Calculated properties

Compound	Symmetry	Case	Method	Remark	Result
ScGeSe	P4/nmm	(100) surface, thickness t = 5.5 Å	HSE06	doubtful	density of states within about 0.2 eV of the Fermi energy 0.298 states/eV per atom
Pd8Ag	I4/mmm	-	OFR2	-	density of states within about 0.2 eV of the Fermi energy 1.790 states/eV per atom
Nb5Au	Cmmm	(100) surface, thickness t = 4.6 Å	PBEsol	-	density of states within about 0.2 eV of the Fermi energy 1.145 states/eV per atom
Ta2CN	P-6m2	(11-20) surface, thickness t = 5.9 Å	r²SCAN+SOC	-	density of states within about 0.2 eV of the Fermi energy 0.548 states/eV per atom
HfTaSi	-	(001) thin film, thickness: approx. 7 Å, indexing: ordered cell, substitution: Ti for outermost Hf	LDA	-	density of states within about 0.2 eV of the Fermi energy 0.695 states/eV per atom
TiAu2Zn2	Cmcm	(001) surface, thickness t = 8.6 Å	r²SCAN+SOC	-	density of states within about 0.2 eV of the Fermi energy 0.586 states/eV per atom
HfAgZn	-	(10-10) thin film, thickness: approx. 13 Å, indexing: ordered cell, substitution: Au for outermost Ag	HSE06	-	density of states within about 0.2 eV of the Fermi energy 0.501 states/eV per atom
Ca5RhPd4	P4/mmm	-	PBEsol	-	density of states within about 0.2 eV of the Fermi energy 0.379 states/eV per atom; arithmetic mean of the Voigt and Reuss shear moduli 27.60 GPa; aggregate Young's modulus Y (VRH) 72.82 GPa; single-crystal elastic constant C11 100.5 GPa; single-crystal elastic constant C12 52.95 GPa; single-crystal elastic constant C13 52.73 GPa
Hf2Co2Au	P4/mbm	(100) surface, thickness t = 6.9 Å	r²SCAN	doubtful	density of states within about 0.2 eV of the Fermi energy 0.841 states/eV per atom
VNbO4	Cmm2	-	PBEsol	-	density of states within about 0.2 eV of the Fermi energy 0.525 states/eV per atom; spin polarization near the Fermi level 80.18 %; max. atomic spin moment m_s 1.266 μ_B
AuNi3Sn3	Cm	(010) surface, thickness t = 8.0 Å	r²SCAN	-	density of states within about 0.2 eV of the Fermi energy 0.602 states/eV per atom
Zr3Ta2C5	-	(100) film, about 14 Å thick ({211} on the underlying cubic axes), with Al for the outermost Ta	r²SCAN	-	density of states within about 0.2 eV of the Fermi energy 0.343 states/eV per atom
Mg3Zr4	P6_3/m	(0001) surface, thickness t = 5.0 Å	HSE03	-	density of states within about 0.2 eV of the Fermi energy 1.038 states/eV per atom
Y3Pd2	P4/mbm	(100) surface, thickness t = 7.7 Å	optB88-vdW	-	density of states within about 0.2 eV of the Fermi energy 1.154 states/eV per atom
CaPtSi	P2_1/c	(010) surface, thickness t = 11.5 Å	r²SCAN	-	density of states within about 0.2 eV of the Fermi energy 0.345 states/eV per atom
Co2ZnSi	P4/mmm	-	r²SCAN+rVV10	-	density of states within about 0.2 eV of the Fermi energy 0.524 states/eV per atom; average v_F 2.887 10⁵ m/s
AuCu4	I4/mmm	(101) surface, 10.7 Å film	PBEsol	-	density of states within about 0.2 eV of the Fermi energy 0.316 states/eV per atom
MnPt7Si2	I4/mmm	(100) surface, thickness t = 7.9 Å	HSE06	not the ground state	density of states within about 0.2 eV of the Fermi energy 0.391 states/eV per atom; spin polarization near the Fermi level -8.81 %; max. atomic spin moment m_s 4.528 μ_B
Mg2Pd	I4/mcm	(100) surface, 9.5 Å film	LDA	-	density of states within about 0.2 eV of the Fermi energy 0.393 states/eV per atom
Au3Ag7	C2/m	(100) surface, thickness t = 14.4 Å	PBEsol	-	density of states within about 0.2 eV of the Fermi energy 0.317 states/eV per atom
Y2SnC	P6_3/mmc	(10-10) surface, thickness t = 9.3 Å	PBEsol	-	density of states within about 0.2 eV of the Fermi energy 0.443 states/eV per atom
Fe2PdNi2	P4/mbm	(100) surface, thickness t = 6.7 Å	PBEsol	-	density of states within about 0.2 eV of the Fermi energy 0.953 states/eV per atom; spin polarization near the Fermi level -69.45 %; max. atomic spin moment m_s 2.980 μ_B
Zr2Rh2Ag	P4/mbm	-	SCAN+rVV10	doubtful	density of states within about 0.2 eV of the Fermi energy 0.721 states/eV per atom
Sc5SiSe4	-	(100) thin film, slab thickness ca. 9 Å, Miller indices {310} in the underlying cubic lattice, Te substitution at the outermost Se positions	HSE12s	-	density of states within about 0.2 eV of the Fermi energy 0.386 states/eV per atom
TiAg4	I4/m	(100) surface, thickness t = 16.1 Å	HSEsol	-	density of states within about 0.2 eV of the Fermi energy 0.464 states/eV per atom
Hf2TaSe6	R-3	-	HSEsol	-	density of states within about 0.2 eV of the Fermi energy 0.341 states/eV per atom
V3Rh2	I4/mmm	(110) surface, 8.3 Å film	PBEsol	-	density of states within about 0.2 eV of the Fermi energy 1.476 states/eV per atom
TiSiGe	Fdd2	(010) surface, thickness t = 8.6 Å	r²SCAN	-	density of states within about 0.2 eV of the Fermi energy 0.677 states/eV per atom
YZr2Ga	-	(110) thin film, ca. 8 Å thick, in the ordered crystal's own setting	MS-PBEl	-	density of states within about 0.2 eV of the Fermi energy 1.103 states/eV per atom
MoRu2	P6_3/mmc	(0001) surface, thickness t = 13.0 Å	HSE06	-	density of states within about 0.2 eV of the Fermi energy 0.764 states/eV per atom
MgRuCoSi	F-43m	(110) surface, thickness t = 6.2 Å	BEEF-vdW	-	density of states within about 0.2 eV of the Fermi energy 1.013 states/eV per atom
Ta2Ru3Al	P4/mmm	(101) surface, thickness t = 11.8 Å	HSE06	-	density of states within about 0.2 eV of the Fermi energy 0.289 states/eV per atom